Computed values

| formula | system | method | remark | result |
|---|---|---|---|---|
| amorphous Ga-Zn oxide (Ga:Zn = 1:2) | Zn atom (bonded to 5 O; to 4 O without the defect; 2.71 Å from the defect) at interstitial H (charge +1; as a hydroxyl; nearest metals Ga at 2.4 Å, Zn at 2.5 Å, Zn at 2.5 Å, Zn at 2.7 Å and Zn at 2.7 Å) | HSE06 on r²SCAN geometries | such values missed their lab check; a learned potential made the glass; includes a lasting rearrangement of the glass; the sign means little, as η is near 1 | ⁶⁷Zn NMR quadrupolar coupling parameter C_Q -12.2 MHz |
| a-In-Zn-O (cation ratio In:Zn = 1:3) | Zn atom (bonded to 4 O at 1.93 to 2.06 Å), defect-free, quenched sample 5 | LAK on r²SCAN geometries | such values missed their lab check; a learned potential made the glass | ⁶⁷Zn NMR quadrupolar coupling parameter C_Q 29.8 MHz |
| amorphous InGaZnO4 | Zn atom (bonded to 3 O; to 4 O without the defect; 2.40 Å from the defect) at an O vacancy (charge +2; the missing O was bonded to 4 Zn; nearest metals Zn at 2.3 Å, Zn at 2.4 Å, Zn at 2.4 Å, Zn at 3.3 Å and Zn at 3.4 Å) | DFT-r2SCAN | such values missed their lab check; a learned potential made the glass | ⁶⁷Zn NMR quadrupolar coupling parameter C_Q 56.5 MHz; EFG asymmetry parameter η 0.17 |
| a-Ga-Zn-O (cation ratio Ga:Zn = 1:1) | Zn atom (bonded to 4 O; 3.44 Å from the defect) at an O vacancy holding two H (charge +2; as one H on metal and a hydroxyl; the missing O was bonded to 2 Ga and 1 Zn; nearest metals Ga at 1.5 Å, Zn at 2.4 Å, Ga at 2.5 Å, Zn at 3.1 Å and Zn at 3.3 Å) | DFT-r2SCAN | such values missed their lab check; a learned potential made the glass; the sign means little, as η is near 1 | ⁶⁷Zn NMR quadrupolar coupling parameter C_Q 25.4 MHz; EFG asymmetry parameter η 0.90 |
| a-In-Zn-O (cation ratio In:Zn = 1:2) | Zn atom (bonded to 4 O; 3.49 Å from the defect) at interstitial H (charge -1; as H on metal; nearest metals Zn at 1.7 Å, Zn at 1.7 Å, Zn at 2.6 Å, Zn at 2.7 Å and Zn at 2.9 Å) | HSE06 on r²SCAN geometries | such values missed their lab check; a learned potential made the glass; usually not the lowest form at this charge; includes a lasting rearrangement of the glass | ⁶⁷Zn NMR quadrupolar coupling parameter C_Q 21.7 MHz |
| a-In-Zn-O (cation ratio In:Zn = 2:1) | Zn atom (bonded to 4 O; 2.76 Å from the defect) at interstitial H (charge +1; as a hydroxyl; nearest metals Zn at 2.4 Å, In at 2.6 Å, Zn at 2.8 Å, In at 2.9 Å and In at 2.9 Å) | HSE06 on r²SCAN geometries | such values missed their lab check; a learned potential made the glass; the sign means little, as η is near 1 | ⁶⁷Zn NMR quadrupolar coupling parameter C_Q -15.5 MHz |
| amorphous indium gallium zinc oxide with an atomic ratio of In:Ga:Zn = 2:1:3 | Zn atom (bonded to 4 O; 2.42 Å from the defect) at an O vacancy (charge +2; the missing O was bonded to 2 Ga and 2 Zn; nearest metals Ga at 2.1 Å, Zn at 2.2 Å, Zn at 2.4 Å, Ga at 2.4 Å and Zn at 3.2 Å) | HSE06 on r²SCAN geometries | such values missed their lab check; a learned potential made the glass | ⁶⁷Zn NMR quadrupolar coupling parameter C_Q -22.4 MHz |
| amorphous indium gallium zinc oxide with an atomic ratio of In:Ga:Zn = 1:2:1 | Zn atom (neighbours O at 1.92, 1.93 and 2.06 Å; H at 1.65 Å; nearest metal Zn at 2.92 Å; 1.65 Å from the defect) at interstitial H (charge -1; as H on metal; nearest metals Zn at 1.6 Å, Ga at 1.8 Å, Ga at 2.6 Å, Ga at 3.2 Å and In at 3.2 Å) | DFT-r2SCAN | such values missed their lab check; a learned potential made the glass; usually not the lowest form at this charge; includes a lasting rearrangement of the glass | ⁶⁷Zn NMR quadrupolar coupling parameter C_Q 27.9 MHz; EFG asymmetry parameter η 0.60 |
| amorphous indium gallium zinc oxide with an atomic ratio of In:Ga:Zn = 1:3:2 | Zn atom (bonded to 4 O; 3.70 Å from the defect) at interstitial H (charge -1; as H on metal; nearest metals Zn at 1.6 Å, Ga at 1.9 Å, Ga at 2.7 Å, Zn at 2.7 Å and Zn at 3.6 Å) | HSE06 on r²SCAN geometries | such values missed their lab check; a learned potential made the glass; usually not the lowest form at this charge | ⁶⁷Zn NMR quadrupolar coupling parameter C_Q -14.5 MHz |
| amorphous indium gallium zinc oxide with an atomic ratio of In:Ga:Zn = 1:1:4 | Zn atom (bonded to 4 O at 1.95 to 2.07 Å), defect-free, quenched sample 6 | r²SCAN with semicore states | such values missed their lab check; a learned potential made the glass; the sign means little, as η is near 1 | ⁶⁷Zn NMR quadrupolar coupling parameter C_Q -12.7 MHz |
| amorphous indium gallium zinc oxide with an atomic ratio of In:Ga:Zn = 1:3:6 | Zn atom (bonded to 4 O; 3.43 Å from the defect) at an O vacancy holding two H (charge 0; as two H on metals; the missing O was bonded to 1 Ga and 3 Zn; nearest metals Ga at 1.6 Å, Zn at 2.1 Å, Zn at 2.2 Å, Zn at 2.7 Å and Zn at 3.4 Å) | LAK on r²SCAN geometries | such values missed their lab check; a learned potential made the glass | ⁶⁷Zn NMR quadrupolar coupling parameter C_Q 18.6 MHz |
| a-Ga-Zn-O (cation ratio Ga:Zn = 1:5) | Zn atom (with a share of the trapped electrons; neighbours O at 1.96, 1.97 and 2.04 Å; nearest metal Zn at 2.51 Å; 1.63 Å from the defect) at an O vacancy (charge 0; the missing O was bonded to 1 Ga and 3 Zn; nearest metals Zn at 1.5 Å, Zn at 1.6 Å, Zn at 1.6 Å, Ga at 2.6 Å and Zn at 3.2 Å) | LAK on r²SCAN geometries | such values missed their lab check; a learned potential made the glass; the sign means little, as η is near 1 | ⁶⁷Zn NMR quadrupolar coupling parameter C_Q 14.0 MHz; EFG asymmetry parameter η 0.93 |
| amorphous In-Zn oxide (In:Zn = 1:5) | Zn atom (bonded to 4 O; to 3 O without the defect; 3.90 Å from the defect) at an O vacancy holding one H (charge +1; as H on metal; the missing O was bonded to 1 In and 3 Zn; nearest metals In at 2.0 Å, Zn at 2.1 Å, Zn at 2.3 Å, Zn at 3.1 Å and Zn at 3.2 Å) | DFT-r2SCAN | such values missed their lab check; a learned potential made the glass | ⁶⁷Zn NMR quadrupolar coupling parameter C_Q 31.9 MHz; EFG asymmetry parameter η 0.59 |
| amorphous In-Ga-Zn oxide (In:Ga:Zn = 5:1:6) | Zn atom (bonded to 4 O; 3.15 Å from the defect) at an O vacancy holding one H (charge -1; as H on metal; the missing O was bonded to 3 In and 1 Zn; nearest metals Zn at 1.7 Å, In at 1.9 Å, In at 2.7 Å, Zn at 3.1 Å and In at 3.2 Å) | DFT-r2SCAN | such values missed their lab check; a learned potential made the glass; metals trap two of the electrons, and in HSE06 such forms are almost never as stable as charge +1 | ⁶⁷Zn NMR quadrupolar coupling parameter C_Q -16.0 MHz; EFG asymmetry parameter η 0.88 |
| a-Ga-Zn-O (cation ratio Ga:Zn = 2:1) | Zn atom (bonded to 4 O; 3.78 Å from the defect) at interstitial H (charge +1; as a hydroxyl; nearest metals Ga at 2.3 Å, Ga at 2.4 Å, Ga at 2.6 Å, Ga at 3.3 Å and Ga at 3.3 Å) | DFT-r2SCAN | such values missed their lab check; a learned potential made the glass | ⁶⁷Zn NMR quadrupolar coupling parameter C_Q 44.1 MHz; EFG asymmetry parameter η 0.47 |
| amorphous indium gallium zinc oxide with an atomic ratio of In:Ga:Zn = 1:4:1 | Zn atom (bonded to 4 O; to 5 O without the defect; 2.07 Å from the defect) at an O vacancy holding two H (charge 0; as two H on metals; the missing O was bonded to 1 In, 1 Ga and 1 Zn; nearest metals Ga at 1.7 Å, Zn at 2.1 Å, In at 2.3 Å, Ga at 3.3 Å and Ga at 3.7 Å) | LAK on r²SCAN geometries | such values missed their lab check; a learned potential made the glass; the sign means little, as η is near 1 | ⁶⁷Zn NMR quadrupolar coupling parameter C_Q -8.0 MHz |
| a-In-Zn-O (cation ratio In:Zn = 1:1) | Zn atom (bonded to 3 O; to 4 O without the defect; 2.40 Å from the defect) at an O vacancy holding one H (charge +1; as H on metal; the missing O was bonded to 1 In and 2 Zn; nearest metals Zn at 1.8 Å, In at 2.1 Å, Zn at 2.4 Å, Zn at 3.4 Å and Zn at 3.5 Å) | DFT-r2SCAN | such values missed their lab check; a learned potential made the glass; the structure isn't a minimum in HSE06 | ⁶⁷Zn NMR quadrupolar coupling parameter C_Q 47.2 MHz; EFG asymmetry parameter η 0.38 |
| amorphous In-Zn oxide (In:Zn = 5:1) | Zn atom (bonded to 5 O at 1.96 to 2.15 Å), defect-free, quenched sample 6 | r²SCAN with semicore states | such values missed their lab check; a learned potential made the glass; the sign means little, as η is near 1 | ⁶⁷Zn NMR quadrupolar coupling parameter C_Q 10.6 MHz |
| amorphous In-Ga-Zn oxide (In:Ga:Zn = 3:1:1) | Zn atom (neighbours O at 1.97, 2.00 and 2.01 Å; H at 1.67 Å; nearest metal Zn at 3.29 Å; 1.67 Å from the defect) at an O vacancy holding two H (charge 0; as two H on metals; the missing O was bonded to 3 In and 1 Zn; nearest metals In at 2.1 Å, In at 2.1 Å, Zn at 2.3 Å, In at 2.5 Å and Zn at 2.9 Å) | LAK on r²SCAN geometries | such values missed their lab check; a learned potential made the glass | ⁶⁷Zn NMR quadrupolar coupling parameter C_Q -9.7 MHz; EFG asymmetry parameter η 0.84 |
| amorphous In-Ga-Zn oxide (In:Ga:Zn = 3:2:1) | Zn atom (bonded to 3 O and 1 H; to 4 O without the defect; 1.82 Å from the defect) at an O vacancy holding two H (charge +2; as one H on metal and a hydroxyl; the missing O was bonded to 2 In, 1 Ga and 1 Zn; nearest metals Zn at 1.8 Å, Ga at 1.9 Å, In at 2.8 Å, In at 2.8 Å and In at 3.2 Å) | HSE06 on r²SCAN geometries | such values missed their lab check; a learned potential made the glass | ⁶⁷Zn NMR quadrupolar coupling parameter C_Q 22.8 MHz |
| amorphous indium gallium zinc oxide with an atomic ratio of In:Ga:Zn = 3:1:2 | Zn atom (bonded to 4 O; 2.43 Å from the defect) at an O vacancy holding two H (charge +2; as one H on metal and a hydroxyl; the missing O was bonded to 4 In; nearest metals In at 2.1 Å, In at 2.3 Å, In at 2.3 Å, In at 2.6 Å and Ga at 3.5 Å) | HSE06 on r²SCAN geometries | such values missed their lab check; a learned potential made the glass | ⁶⁷Zn NMR quadrupolar coupling parameter C_Q 16.4 MHz |
| amorphous In-Ga-Zn oxide (In:Ga:Zn = 2:3:1) | Zn atom (neighbours O at 1.94, 1.99, 2.02 and 2.08 Å; nearest metal Ga at 3.08 Å; 3.8 Å from the defect) at an O vacancy (charge +2; the missing O was bonded to 1 In, 2 Ga and 1 Zn; nearest metals In at 2.0 Å, Ga at 2.0 Å, Zn at 2.2 Å, Ga at 2.4 Å and Ga at 3.4 Å) | HSE06 on r²SCAN geometries | such values missed their lab check; a learned potential made the glass; includes a lasting rearrangement of the glass | ⁶⁷Zn NMR quadrupolar coupling parameter C_Q 22.5 MHz; EFG asymmetry parameter η 0.63 |